First-principles data

- aqueous [Ni(C3H4N2)2(H2O)4]²⁺, octahedral, triplet, ligand bound by 2 ring N, protonated at ring N ×2; ligand, in any protonation state: imidazole: B3LYP-D4/C-PCM with no outer waters Ni–N(ring) distance 2.046 Å, length of the shortest Ni–OH₂ bond 2.130 Å, largest Ni–O_w bond distance 2.142 Å
- aqueous [Ni(C7H3NO4)(H2O)3], octahedral, triplet, ligand bound by 2 carboxyl O and 1 ring N; ligand, in any protonation state: dipicolinate: B3LYP-D4/C-PCM with no outer waters Ni–N(ring) distance 1.974 Å, Ni–O_carboxyl bond distance 2.118 Å, length of the shortest Ni–OH₂ bond 2.084 Å, largest Ni–O_w bond distance 2.124 Å
- Ni(C3H4N2)(H2O)5²⁺ (aq), octahedral, triplet, ligand bound by 1 ring N, protonated at ring N; ligand, in any protonation state: pyrazole: B3LYP-D4/C-PCM with no outer waters Ni–N(ring) distance 2.041 Å, length of the shortest Ni–OH₂ bond 2.096 Å, largest Ni–O_w bond distance 2.110 Å